Computed values

According to GGA-PBEsol, SrCa2NSb [P4/mmm] (remark: doubtful: the gap is so narrow that the bands may be inverted) has a hole effective mass mh* harmonically averaged over directions of 0.122 m_e.
At the mTASK level, CsKZn2P2 [#164] shows a hole effective mass mh* harmonically averaged over directions of 0.266 m_e.
According to LDA+U, Cu2MgTiS2Se2 [Fmm2] (remark: doubtful) has a hole effective mass mh* harmonically averaged over directions of 1.008 m_e.
According to GGA-PBEsol, KRbMg3GeP4 [#3] (remark: doubtful) has a hole effective mass mh* harmonically averaged over directions of 0.788 m_e.
At the r2SCAN+D3(BJ) level, Ca2Al2S2Se3 [#164] shows a hole effective mass mh* harmonically averaged over directions of 0.680 m_e.
According to GGA-PBEsol, Fr2KLuI6 [#225] (remark: doubtful) has a hole effective mass mh* harmonically averaged over directions of 1.167 m_e.
At the r²SCAN level, ScIn2YN4 [#160] shows a hole effective mass mh* harmonically averaged over directions of 0.436 m_e.
According to rVV10, LuAlBr5Cl [#1] (remark: doubtful) has a hole effective mass mh* harmonically averaged over directions of 1.501 m_e.
At the GGA-PBEsol level, SrTa2S5O [#8] (remark: doubtful) shows a hole effective mass mh* harmonically averaged over directions of 0.744 m_e.
According to SCAN+rVV10, MgCdZn5O7 [#160] has a hole effective mass mh* harmonically averaged over directions of 0.620 m_e.
At the WC level, BSiSbN4 [R3] shows a hole effective mass mh* harmonically averaged over directions of 1.367 m_e.
According to EV93, MgGa2Se4 [#121] has a hole effective mass mh* harmonically averaged over directions of 0.745 m_e.
At the WC level, Li6AsSb [#187] shows a hole effective mass mh* harmonically averaged over directions of 0.403 m_e.
According to r2SCAN+rVV10, K2V2Br5Cl [Amm2] (remark: not the ground state; doubtful) has a hole effective mass mh* harmonically averaged over directions of 2.625 m_e.
At the HLE17 level, Ag3NO3S [R3c] shows a hole effective mass mh* harmonically averaged over directions of 2.430 m_e.
According to EV93, ScPdAs [#216] has a hole effective mass mh* harmonically averaged over directions of 0.210 m_e.
According to GGA-PBEsol, ScTaO4 [#14] has a hole effective mass mh* harmonically averaged over directions of 2.722 m_e, a Voigt–Reuss–Hill shear modulus of 101.3 GPa, an E_VRH of 261.3 GPa, a ν_VRH of 0.290 and an aggregate compressional wave velocity VP of 7.094 km s⁻¹.
At the HLE17 level, MgZnSe2 [#31] shows a hole effective mass mh* harmonically averaged over directions of 0.712 m_e.
At the LDA+U level, ZnTeO4 [#13] (remark: doubtful) shows a hole effective mass mh* harmonically averaged over directions of 3.223 m_e.
At the LMBJ level, TlIn3F4 [#107] shows a hole effective mass mh* harmonically averaged over directions of 0.578 m_e.
According to r²SCAN, Ga6NP4As [R3] has a hole effective mass mh* harmonically averaged over directions of 0.381 m_e and an ω_max(Γ) of the simulation cell of 509.4 cm⁻¹.
According to LDA, hexagonal Li3P has a hole effective mass mh* harmonically averaged over directions of 0.667 m_e.
At the rVV10 level, Sc2O2Se [#164] shows a hole effective mass mh* harmonically averaged over directions of 0.490 m_e, a Voigt–Reuss–Hill shear modulus of 68.32 GPa, an E_VRH of 173.9 GPa, a stiffness matrix element C11 of 209.0 GPa and a stiffness matrix element C12 of 88.51 GPa.
According to GGA-PBEsol, SrH2GeO2BrCl [#8] (remark: doubtful) has a hole effective mass mh* harmonically averaged over directions of 2.249 m_e.